Calculated properties

[r2SCAN] purple gold (Fm-3m), fluorite structure, (001)[100] shear, other stress components relaxed: deformation energy (1.4% strain in shear) = 0.6 meV per atom, deformation energy (3.5% strain in shear) = 3.6 meV per atom, deformation energy (7% strain in shear) = 14.2 meV per atom, deformation energy (10.5% strain in shear) = 29.8 meV per atom, deformation energy (14% strain in shear) = 48.1 meV per atom
[r2SCAN] germanium (Fd-3m), ordered alloy formed by replacing 1 out of every 8 Ge atoms with Sn, electrically neutral P-43m cell of Ge7Sn, tensile test along [111], fully relaxed apart from the imposed strain: deformation energy ΔE at 15% strain in tension = 173.7 meV per atom, deformation energy ΔE at 17.5% strain in tension = 221.4 meV per atom, deformation energy ΔE at 20% strain in tension = 268.5 meV per atom
[r2SCAN] cobalt disilicide (Fm-3m), fluorite structure, uniaxial tension along [100], all other stress components relaxed (remark: run without spin, though a magnetic state lies lower at the highest stress): deformation energy ΔE at 1% strain in tension = 0.5 meV per atom, deformation energy ΔE at 2.5% strain in tension = 3.1 meV per atom, deformation energy ΔE at 5% strain in tension = 11.9 meV per atom, deformation energy ΔE at 7.5% strain in tension = 25.6 meV per atom, deformation energy ΔE at 10% strain in tension = 43.7 meV per atom, deformation energy ΔE at 12.5% strain in tension = 65.3 meV per atom
[r2SCAN] zinc(II) oxide (P63mc), WZ, (10-10)[0001] shear loading, other σ_ij = 0: deformation energy (21% strain in shear) = 62.3 meV per atom, deformation energy (24.5% strain in shear) = 84.8 meV per atom, deformation energy (28% strain in shear) = 110.1 meV per atom
[r2SCAN] silicon carbide (P63mc), 4H, (0001)[1-100] shear, all other stress components relaxed: deformation energy (21% strain in shear) = 225.2 meV per atom, deformation energy (24.5% strain in shear) = 296.5 meV per atom, deformation energy (28% strain in shear) = 372.7 meV per atom, deformation energy (28.9% strain in shear) = 392.5 meV per atom, deformation energy (29.3% strain in shear) = 402.2 meV per atom
[r2SCAN] molybdenum (Im-3m), fully relaxed (112)[11-1] shear deformation: deformation energy (21% strain in shear) = 229.6 meV per atom, deformation energy (24.5% strain in shear) = 292.7 meV per atom
[r2SCAN] AlN (P63mc), ordered alloy with Mg on 1 of 8 Al sites, wurtzite structure, neutral Al7MgN8 cell of symmetry P3m1, in shear on (10-10) along [-12-10], other stresses relaxed: deformation energy (21% strain in shear) = 123.2 meV per atom, deformation energy (22.8% strain in shear) = 140.9 meV per atom, deformation energy (24.5% strain in shear) = 158.3 meV per atom
[r2SCAN] Cu (Fm-3m), in shear on (111) along [-1-12], other stresses relaxed (remark: past the first instability in r2SCAN): deformation energy (14% strain in shear) = 33.4 meV per atom, deformation energy (17.5% strain in shear) = 52.9 meV per atom, deformation energy (21% strain in shear) = 75.8 meV per atom, deformation energy (24.5% strain in shear) = 100.9 meV per atom, deformation energy (28% strain in shear) = 126.7 meV per atom, deformation energy (31.5% strain in shear) = 152.2 meV per atom
[r2SCAN] zirconium diboride (P6/mmm), AlB2 structure, sheared on the (0001) plane in the [2-1-10] direction, all other stresses zero: deformation energy (1.4% strain in shear) = 1.6 meV per atom, deformation energy (3.5% strain in shear) = 10.1 meV per atom, deformation energy (7% strain in shear) = 39.7 meV per atom, deformation energy (10.5% strain in shear) = 87.4 meV per atom, deformation energy (14% strain in shear) = 150.8 meV per atom, deformation energy (17.5% strain in shear) = 227.2 meV per atom
[r2SCAN] HfO2 (P21/c), baddeleyite structure, axes a < b < c, β = 100°, in biaxial tension in (001), equal strains in the plane, free along its normal: stored elastic energy when biaxially strained by 6% = 101.5 meV per atom
[r2SCAN] indium(III) phosphide (F-43m), ordered alloy formed by replacing 1 out of every 8 P atoms with S, neutral In8P7S supercell, space group F-43m, (111)[11-2] shear, all other stress components relaxed: deformation energy (21% strain in shear) = 47.8 meV per atom, deformation energy (24.5% strain in shear) = 61.5 meV per atom, deformation energy (28% strain in shear) = 76.5 meV per atom, deformation energy (31.5% strain in shear) = 92.6 meV per atom, deformation energy (35% strain in shear) = 109.5 meV per atom, deformation energy (38.5% strain in shear) = 126.9 meV per atom
[r2SCAN] metallic rhodium (Fm-3m), fully relaxed (111)[1-10] shear deformation: deformation energy (17.5% strain in shear) = 145.0 meV per atom
[r2SCAN] LN (R3c), structure type LiNbO3, uniaxial strain ⊥ (11-20), laterally clamped: deformation energy ΔE at 12% strain in tension = 59.7 meV per atom
[r2SCAN] aluminum (Fm-3m), under [110] uniaxial compressive stress (remark: past the peak, where the crystal may have given way; past the first instability in r2SCAN): energy increase ΔE over the unstrained state at 25.5% compressive strain = 1227.0 meV per atom
[r2SCAN] carbon (Fd-3m), fully relaxed (111)[-1-12] shear deformation: deformation energy (21% strain in shear) = 431.8 meV per atom, deformation energy (24.5% strain in shear) = 585.2 meV per atom, deformation energy (26.2% strain in shear) = 667.5 meV per atom, deformation energy (27.1% strain in shear) = 710.1 meV per atom, deformation energy (27.6% strain in shear) = 732.0 meV per atom
[r2SCAN] lithium tantalate (R3c), structure type LiNbO3, uniaxial strain ⊥ (11-20), laterally clamped: deformation energy ΔE at 12% strain in tension = 74.5 meV per atom, deformation energy ΔE at 15% strain in tension = 99.4 meV per atom, deformation energy ΔE at 18% strain in tension = 123.4 meV per atom